First-principles data

The F_O–Va_Al center in corundum (Al₂O₃) (charge 0, spin 1, about C1 symmetry, nucleus: Al with 6 O at 1.82 to 1.99 Å, 1.93 Å from the atom with the most spin) was studied in HSE06, where its quadrupole coupling eQVzz/h of ²⁷Al equals 3.21 MHz, its field-gradient asymmetry η equals 0.61, its net spin on the atom (in its Voronoi cell) equals -0.006 electrons, its net s spin on the atom (in its PAW sphere) equals -0.003 electrons, its net p spin on the atom (in its PAW sphere) equals -0.004 electrons and its net d spin on the atom (in its PAW sphere) equals -0.001 electrons.
A Cl_N center in w-AlN (charge +1, spin 1/2, about Cs symmetry, nucleus: Al with 4 N at 1.85 to 1.92 Å, 4.84 Å from the atom with the most spin) was studied in PBEsol on HSE06 geometries, where its quadrupole coupling eQVzz/h of ²⁷Al equals 3.14 MHz and its net spin on the atom (in its Voronoi cell) equals 0.011 electrons.